tetragonal CaPdZnSi<sub>2</sub> (I-4m2) | r2SCAN | absorption of a small sphere in water (400 to 700 nm): 15 μm²/μm³ | absorption of a small sphere in water (700 to 1350 nm): 10 μm²/μm³